Computed values

- a-HfO2 slab with 6.7 surface OH per nm², reaction [C8H17S]* + Hf(NMe2)4 → NMe2* + [C8H17S]Hf(NMe2)3 (Hf(NMe2)4 = tetrakis(dimethylamido)hafnium) at a full inhibitor layer of 1-octanethiol (bound by OctSH + OH* → C8H17S* + H2O; 4.2 per nm²), less one molecule per cell,, 1.19 nm² cell: HSE06-D3(BJ)//r2SCAN+rVV10 (remark: not checked against measurements; one patch of a glass that a learned potential made) energy change of reaction from isolated reactants to adsorbed products 0.00 eV
- TiN (100), bare, reaction RuCpEt(CO)2 → Ru(C5H5)Et(CO)* + CO* (RuCpEt(CO)2 = dicarbonyl(cyclopentadienyl)(ethyl)ruthenium) at a full inhibitor layer of acetylacetone (enol) (bound by Hacac → C5H7O2* + ½ H2; 3.4 per nm²), less one molecule per cell,, 1.78 nm² cell: r2SCAN+rVV10 (remark: an unconfirmed saddle) reacting Ru-C distance at the transition state 2.57 Å, reacting C-Ti distance at the transition state 2.25 Å
- bare W(110), reaction [C6H5N]H* + HfCp(OMe)3 → [C6H5N]Hf(C5H5)(OMe)2* + MeOH (HfCp(OMe)3 = (cyclopentadienyl)trimethoxohafnium) at a full inhibitor layer of aniline (bound by aniline → C6H6N* + ½ H2; 2.7 per nm²), 1.48 nm² cell, gas at 10 Pa: transition-state theory on rev-vdW-DF2//r2SCAN+rVV10 (remark: not checked against measurements; with estimated vibrations) Arrhenius parameter Ea for the rate constant from the adsorbed state at 250 °C 0.83 eV, decadic logarithm of the rate coefficient in s⁻¹ for reaction out of the adsorbed state at 250 °C -0.9, log10 kr (reverse reaction, kr in s⁻¹) at 250 °C 11.2, base-10 logarithm of the reactive sticking coefficient, 250 °C -13.1
- SiOCH, modeled as methylated amorphous SiO2 with 2.8 Si-CH3 and 1.4 OH per nm², reaction O-H* + AlH3(NMe3) → O-AlH2(NMe3)* + H2 (AlH3(NMe3) = trihydrido(trimethylamine)aluminium) at a full inhibitor layer of (dimethylamino)trimethylsilane (bound by SiMe3(NMe2) + H* → SiC3H9* + C2H7N; 0.7 per nm²), 1.45 nm² cell, gas at 10 Pa: transition-state theory on HSE06-D3(BJ)//r2SCAN+rVV10 (remark: not checked against measurements; one patch of a glass that a learned potential made; the slab may have a lower form; with estimated vibrations) base-10 logarithm of the per-site net rate in s⁻¹ at 150 °C, assuming no competing reactions -11.5, base-10 logarithm of the per-site net rate in s⁻¹ at 250 °C, assuming no competing reactions -9.4, base-10 logarithm of the per-site net rate in s⁻¹ at 350 °C, assuming no competing reactions -8.0